| formula | system | functional | remark | shortest distance from the molecule's C to the surface's Mo [Å] | shortest distance from the molecule's O to the surface's Mo [Å] | shortest distance from the molecule's Si to the surface's Mo [Å] | elongation of the molecule's most stretched C-C bond on adsorption [%] | net Bader charge of the adsorbed molecule [e] |
|---|---|---|---|---|---|---|---|---|
| bare Mo(110) slab | trimethoxy(phenyl)silane adsorbed, 1.12 nm² supercell | r2SCAN+rVV10 | crowded by its periodic images | 2.18 | 2.28 | 3.14 | 5 | -1.36 |